Computed values

a-As₂Se₃, one CO molecule, most stable location in one simulation box, center-to-nearest-atom distance in undisturbed glass: 2.67 Å, shortest contact: C···Se 3.16 Å by r2SCAN on r2SCAN+rVV10 geometries (remark: not checked against measurements; a learned potential made the glass) => solution energy (relative to the free gas, negative if bound) 0.16 eV
BF₃ on the bare aluminum (111) surface, undissociated, 0.91 molecules/nm² by r2SCAN+rVV10 (remark: this method missed its lab check) => adsorption energy (negative if bound) -0.21 eV
transfer of one hydrogen atom from SiH₃N(CH₃)₂* to the surface, leaving SiH₂N(CH₃)₂*, on CoSi(100) (Co/Si-terminated, 3.4 preadsorbed CH₂CHCH₂/nm²), periodic surface cell of 1.17 square nanometres by harmonic transition-state theory on rev-vdW-DF2 (remark: this method missed its lab check on clean surfaces' barriers; an adsorbed state may be short-lived; it may split as it lands; the barrier may be too high, as the path starts above the reactants' lowest state; the layer rearranges into a higher form than its reference, and a lower one may exist; may be too fast, as any rise to the separated fragments isn't counted) => log₁₀ of the forward rate constant kf (s⁻¹) at 200 °C 8.8, log₁₀ of the forward rate constant kf (s⁻¹) at 300 °C 9.4, log₁₀ of the forward rate constant kf (s⁻¹) at 400 °C 9.9
chlorine-passivated Si₀.₅Ge₀.₅(100)-2×1 surface (one Cl on each dimer atom), surface Si atom (bonded to Cl and Ge, and to 2 O of the adsorbate; 1.4 Å below the adsorbate-free surface's top heavy atom) beside reacted O2 (split into 2 × O (on Si)), coverage 0.82 × 10¹⁴ cm⁻² by r2SCAN ΔSCF on r2SCAN+rVV10 geometries (remark: one random arrangement of the alloy; other products may be lower) => Si 2p3/2 binding energy (referenced to the vacuum level of the adsorbate-free surface, calibrated to one measured line) 107.60 eV, Si 2p3/2 relative binding energy (substrate line set to zero) 2.29 eV, initial-state component of the Si 2p3/2 binding energy shift with respect to the substrate line 1.17 eV, Si 2p3/2 XPS shift due to final-state effects, measured from the substrate's own peak 1.12 eV
AlN [P6₃mc, hexagonal], N interstitial at an a-type TED, Burgers vector 1/3⟨11-20⟩, line along [0001], glide plane (1-100), core structure: 4 ring, one defect per 10.0 Å of line by dielectric-dependent r2SCAN hybrid on r2SCAN geometries (remark: the same calculation in r2SCAN missed its lab check in Si; may include the metastable core's own relaxation) => dislocation binding energy of the defect with charge -1, positive if attractive 5.67 eV
bare, unpassivated (110) In₀.₅Ga₀.₅As, surface Ga atom (bonded to 3 As, and to As of the adsorbate; 0.6 Å below the adsorbate-free surface's top heavy atom) beside intact adsorbed AsH3, coverage 0.69 × 10¹⁴ cm⁻² by r2SCAN ΔSCF on r2SCAN+rVV10 geometries (remark: its lab check passed, but had no case like this; the alloy is an ordered stand-in) => Ga 2p3/2 relative binding energy (substrate line set to zero) 0.11 eV, initial-state component of the Ga 2p3/2 binding energy shift with respect to the substrate line -0.05 eV, Ga 2p3/2 XPS shift due to final-state effects, measured from the substrate's own peak 0.16 eV
non-crystalline In-Zn oxide of metal composition In:Zn = 1:5, Zn atom (bonded to 4 O; 2.93 Å from the defect) at interstitial H (charge -1; as a hydroxyl; nearest metals Zn at 2.4 Å, Zn at 2.6 Å, Zn at 2.7 Å, Zn at 2.9 Å and Zn at 3.0 Å) by r2SCAN meta-GGA (remark: not checked against measurements; a learned potential made the glass; it may ionize in a larger cell; metals trap two of the electrons, and in HSE06 such forms are almost never as stable as charge +1; without the cell's charged background, about 0.2 eV higher per unit of positive charge; with the core hole its sign may differ) => Zn 1s binding energy shift in the initial-state approximation, relative to the Zn mean in the pristine film 0.04 eV, ΔEB(Zn 1s, initial state) with respect to the same site in the defect-free cell 0.02 eV
HfZrO4 [Pc], F on O's site next to N on O's site, polar orthorhombic phase, Hf and Zr in alternate (001) planes, charge -1, spin 1/2, on the O site with 1 Hf and 2 Zr at a mean 2.11 Å and the O site with 2 Hf and 2 Zr at a mean 2.19 Å, about C1 symmetry, nucleus: Zr with 7 O at 2.08 to 2.21 Å, 3.31 Å from the atom with the most spin by PBEsol on HSE06 geometries (remark: hardly checked against measurements for such a metal; much of the isotropic part may be the PAW potential's error; the isotropic part is numerically unsure by about 3 MHz; the orbital term is left out, and may be large; the isotropic part lacks core polarization) => isotropic ⁹¹Zr HFCC 19.7 MHz
Ga_Si defect near the interface of Si₃N₄ with the polar faces of GaN, 0.8 Å into the amorphous Si3N4 from interface 2, the N face, (000-1), of GaN against Si3N4, at a site bonded to 4 N by HSE06 hybrid DFT (remark: one site in one model; the glass itself may hold the carrier; this method missed its lab check) => trap energy ET − Ev in GaN band-edge reference, vertical transition 0 → -1 1.76 eV, E(q = -1, geometry of q = 0) − E(q = -1, relaxed geometry) 0.94 eV, configuration-coordinate difference ΔQ between the 0 and -1 charge states 2.1 amu^½ Å
ordered Mg₀.₇₅Cd₀.₂₅Te [P-43m, cubic], scandium on the cadmium site (Sc_Cd), alloy with ordered site occupancies by r2SCAN+rVV10 with HSE06 band edges + a polaron self-interaction correction (remark: spin-orbit coupling matters here, and is left out; less sure for a partly filled d or f shell; the host's gap may be too narrow; this method missed its lab check) => transition level ε(+/0) measured from the VBM 1.90 eV, transition level ε(+/0) measured down from the CBM 0.86 eV
Hf₀.₂₅Zr₀.₇₅O₂:Ti (6.25 cat%) in the monoclinic P21/c phase, zero stress, one Zr₂₃Hf₇Ti₂O₆₄ special quasirandom structure (SQS) by DFT (PBEsol) (remark: not checked against measurements) => shortest axis of the pseudocubic unit cell 5.101 Å, intermediate pseudocubic lattice constant 5.184 Å, largest of the three pseudocubic cell lengths 5.279 Å
F-covered Au(100) at a coverage of 11.9 F atoms/nm², starting from the clean surface, reaction F(g) → F(surface), in-plane supercell area: 1.34 nm2 by RPBE//r2SCAN+rVV10 (remark: r2SCAN+rVV10 missed its lab check; a rebuilt layer, which a real surface needn't reach) => ΔEr averaged over coverage from 0 to this value -2.39 eV
bare cubic TaN(100), distorted, surface N atom (bonded to 4 Ta, and to Zr of the adsorbate; 0.3 Å above the adsorbate-free surface's top heavy atom) beside intact adsorbed ZrCp(NMe2)3, coverage 0.65 per nm² by RPBE ΔSCF on r2SCAN+rVV10 geometries (remark: its lab check passed, but had no case like this; the thin slab distorts; the surface is metastable, as it has a lower form; the slab is probably too thin, so it may be 0.4 eV off) => BE(N 1s) relative to the Fermi edge with single-line experimental calibration 397.79 eV, N 1s relative binding energy (substrate line set to zero) -0.66 eV
zinc-blende GaP [F-43m], Ga on P's site, charge 0, spin 1, about C3v symmetry, nucleus: P with 4 Ga at 2.33 to 2.36 Å, 4.0 Å from the atom with the most spin, mean of 3 alike by PBEsol on HSE06 geometries (remark: the ground state is unsure; the isotropic part lacks core polarization; in a test radical the isotropic part was over 25% off the all-electron value) => isotropic hfcc a(³¹P) 6.86 MHz, b(³¹P) (A∥ = a + 2b) 4.55 MHz
Si₂CN₄ [Aea2, orthorhombic], lanthanum on the silicon site (La_Si) by HSE06 hybrid DFT (remark: the carriers may be the host's own; less sure for a partly filled d or f shell; the host's gap may be too narrow; not checked against measurements) => transition level ε(0/-) measured from the VBM 1.13 eV, transition level ε(0/-) measured down from the CBM 4.65 eV
Si(111) with one Br bonded to every outermost Si atom, etch step F(g) → F (on the site's own Si), with none of the surface's bonds parted (the first reaction of F• near the Si-Si back bond of (*Si)3SiBr), in-plane supercell area: 1.15 nm2 by r2SCAN+rVV10 (remark: not checked against measurements; its electronic state is in doubt) => reaction energy referenced to the separated reactants -2.68 eV
amorphous TiO2, reaction Ti-O + H2S → Ti-SH + H-O of one molecule with one Ti-O bond, at one 1.96 Å bond picked as typical, with the attacked Ti bonded to 6 O, and the leaving O to 3 Ti at angles of 99° and 102° to the bond by rev-vdW-DF2 on r2SCAN+rVV10 geometries (remark: not checked against measurements; a learned potential made the glass; other bonds change too; the search is unsure in glasses with a metal) => reactant complex energy with respect to the isolated molecule and the empty glass 2.53 eV
regular Si-Si bond with added 2 H near the interface of SiO2 on relaxed Si0.25Ge0.75(001), z = 0.7 Å into Si₀.₂₅Ge₀.₇₅, with z = 0 at interface 2 by HSE06 hybrid DFT (remark: one site in one model; the passivant doesn't stay bonded at the defect; the defect moves or rebonds away from this site) => net magnetic moment (spin only) in charge state +1 1 Bohr magnetons, maximum on-site spin moment from Hirshfeld partitioning, on Si, charge state +1 0.48 Bohr magnetons
In-Ga-Zn oxide (amorphous, 3:1:1 metal atomic ratio), In atom (bonded to 5 O; to 6 O without the defect; 3.34 Å from the defect) at interstitial H (charge +1; as a hydroxyl; nearest metals In at 2.6 Å, In at 2.6 Å, In at 2.6 Å, Ga at 2.7 Å and In at 2.8 Å) by r2SCAN meta-GGA (remark: not checked against measurements; a learned potential made the glass; includes a lasting rearrangement of the glass; without the cell's charged background, about 0.2 eV higher per unit of positive charge; with the core hole its sign may differ) => In 1s binding energy shift in the initial-state approximation, relative to the In mean in the pristine film 0.13 eV, ΔEB(In 1s, initial state) with respect to the same site in the defect-free cell -0.21 eV
bond scission of adsorbed CH₄ that gives CH₃* and H* on iridium (100) by harmonic transition-state theory on RPBE//rev-vdW-DF2 => log10 of the reverse rate constant in s⁻¹ at 300 °C, per site at unit coverages 8.3, log₁₀ of the surface reaction probability per collision from the gas phase at 300 °C -7.4
hfac adsorbed on Al/Cu-terminated θ-CuAl2(101), hfac: hexafluoroacetylacetonate by RPBE//rev-vdW-DF2 (remark: the same calculation in rev-vdW-DF2 missed its lab check; the surface itself rearranges) => ΔE_form (ref. H₂O(g), CH₄(g), HF(g), H₂(g)) 10.99 eV
GaN, sulfur on the nitrogen site paired with fluorine in an interstitial position (S_N–Fᵢ), charge 0, Cs symmetry, local vibrational mode: the highest of 7, mostly of atoms other than the defect's F by RPBE at r2SCAN's lattice => ν_harm 778 1/cm
clean W(110), S atom (bonded to H and C, and to 2 W of the surface) of intact adsorbed BuSH, coverage 0.88 × 10¹⁴ cm⁻² by r2SCAN on r2SCAN+rVV10 geometries (remark: at best metastable, as a reacted form is lower) => ground-state partial charge on S from Bader analysis -0.26 e, Bader atomic charge q(S) in the core-hole final state, hole charge counted -0.40 e, ΔN_Bader of the adsorbate (core-hole state minus ground state, overestimates charge transfer) 0.76
Ge(100)-(2×1), with one H on each dimer atom, band of the C-C stretch of CH3 bonded to C (mixed with the rock of CH3 bonded to C; N-C stretch of CH2 bonded to C and N; the lower in wavenumber of 2 such; 3 modes per cell) at the reacting site after the step Ge-H* + Hf(NEtMe)4 → Ge-Hf(NEtMe)3* + HNEtMe, 1.3 nm² cell by r2SCAN+rVV10 (remark: the product may have lower forms) => bond length averaged over the stretching bonds 1.521 Å, k∥ (Cartesian, interatomic, along the bond) 18.5 eV/Å², relative contribution of the named vibration to the band 22 %
reaction Zr(MeCp)(CH3)* → Zr(MeCp)* + CH3* on Si-terminated ZrSi2(021) (axes c < a < b) by optB88-vdW//rev-vdW-DF2 (remark: the same calculation in rev-vdW-DF2 missed its lab check) => activation energy from the adsorbed reactant 0.19 eV
strontium and tantalum co-doped ZrO₂, antipolar orthorhombic phase (Pbca), at 3.12% and 6.25% of cation sites, respectively, zero stress, one Zr₂₉Ta₂SrO₆₄ special quasirandom structure (SQS) by DFT-LDA (remark: not checked against measurements) => shortest axis of the pseudocubic unit cell 4.992 Å, intermediate pseudocubic lattice constant 5.038 Å, largest of the three pseudocubic cell lengths 5.214 Å
isolated Hf adatom on Rh(110) by RPBE (remark: the same calculation in r2SCAN+rVV10 missed its lab check on barriers; the adatom is metastable, as it's lower once it enters or rearranges the surface) => adatom migration barrier for hopping in the most favourable direction 0.265 eV, surface migration energy by the hopping mechanism, second easiest direction 1.616 eV, energy barrier for the exchange mechanism with a surface atom 0.379 eV
interstitial H at the (-111) twin boundary in monoclinic HfO2, q = -1, 1 solute atom per 1.32 nm² by HSE06 hybrid DFT (remark: not checked against measurements; no finite-size charge correction; the two grains differ in potential) => lowest segregation energy relative to an interstitial site in bulk HfO₂ (negative = favored) -1.64 eV
polar orthorhombic (Pca21) ZrO₂ with Ba on 6.25% of the cation sites and compensating vacancies on 3.12% of the O sites, (111) film under +2% biaxial strain, one quasirandom Zr₃₀Ba₂O₆₂ supercell, lowest of the unconstrained polarization-reversal paths found, 32 f.u. reversed by DFT (PBEsol) (remark: not checked against measurements; the polar phase is strongly distorted) => polarization switching barrier 42.8 meV per formula unit
In-Ga-Zn oxide (amorphous, 2:1:3 metal atomic ratio), Zn atom (bonded to 3 O; to 4 O without the defect; 2.43 Å from the defect) at interstitial H (charge -1; as a hydroxyl; nearest metals Zn at 2.1 Å, Zn at 2.3 Å, Zn at 2.4 Å, In at 2.5 Å and In at 2.7 Å) by LAK on r2SCAN geometries (remark: such values missed their lab check; a learned potential made the glass; the structure isn't a minimum in HSE06; metals trap two of the electrons, and in HSE06 such forms are almost never as stable as charge +1; includes a lasting rearrangement of the glass) => zinc-67 quadrupolar coupling C_Q -13.9 MHz
the reaction MoO2I2* → MoO2I* + I* on Mo(110) precovered with 14.3 Zn per nm², 1.12 nm² cell by harmonic transition-state theory on rev-vdW-DF2 (remark: this method missed its lab check on clean surfaces' barriers; an adsorbed state may be short-lived; it may split as it lands; may be too fast, as any rise to the separated fragments isn't counted) => log₁₀ of the forward rate constant kf (s⁻¹) at 200 °C 12.0, log₁₀ of the forward rate constant kf (s⁻¹) at 300 °C 12.1, log₁₀ of the forward rate constant kf (s⁻¹) at 400 °C 12.1
Ru [Fm-3m, cubic], (111)[-1-12] shear loading, all other σij = 0 by r2SCAN meta-GGA (remark: past the first instability in r2SCAN) => shear-induced dilatation at 10.5% shear strain 0.5 %, shear-induced dilatation at 14% shear strain 1.0 %, shear-induced dilatation at 17.5% shear strain 1.5 %, shear-induced dilatation at 21% shear strain 2.2 %, shear-induced dilatation at 24.5% shear strain 3.0 %, shear-induced dilatation at 26.2% shear strain 3.5 %